At the r2SCAN meta-GGA level, an O atom (bonded to 2 In and 2 Zn at 2.03 to 2.44 Å) in amorphous In-Ga-Zn oxide (In:Ga:Zn = 5:1:6) (defect-free, quenched sample 7) (remark: such values missed their lab check; a learned potential made the glass) shows a C_Q(¹⁷O) of -2.47 MHz and an EFG asymmetry parameter η of 0.75.

At the DD-r2SCAN level, the complex formed by a N-on-O substitution and the H interstitial (N(O)–H(i)) in monoclinic gallium sesquioxide (O site, CN = 3 (Ga), d_avg = 1.87 Å, M = 1 μB (q = +1), 0 μB (q = 0), metastable at q = 0) (remark: one charge is never the lowest (negative U); such barriers missed their lab check, and real ones can be far lower) shows an E_b,n (classical, CC diagram, q = +1 before capture) of 0.17 eV and a Marcus barrier for electron capture in charge state +1 of 0.17 eV.

At the RPBE on rescaled r2SCAN geometries level, a freestanding nanowire (growth direction [10-10], diameter 0.82 nm) of trigonal tantalum heminitride (P-3m1) (wire stoichiometry Ta14N7, 21 atoms in the 1D unit cell, temperature 300 K, axial current flow) (remark: not checked against measurements; another spin state competes) shows a ballistic Landauer conductance at μ − E_F = -0.2 eV of 0.940 G₀, a ballistic Landauer conductance at μ − E_F = -0.1 eV of 1.69 G₀, a ballistic Landauer conductance at μ − E_F = +0.1 eV of 2.14 G₀ and a ballistic Landauer conductance at μ − E_F = +0.2 eV of 1.72 G₀.

At the r2SCAN meta-GGA level, Zr-site Au in amorphous Zr41Si11N48 (arithmetic mean over sites) (remark: a learned potential made the glass) shows a Bader effective charge of Au, positive for electron loss of -0.47 e, a Bader region volume of the Au atom of 23.5 Å³, a m_Au of 0 μ_B and a d_min(Au–X), X = any neighbouring atom of 2.20 Å.